Q: What does r2SCAN+D3(BJ) give for W3S5Te (Cm)?
A: The formation energy is -0.81 eV/atom.

Task: estimate the r2SCAN meta-GGA result for K3AgF4 (P63/mmc).
Answer: formation energy -2.45 eV/atom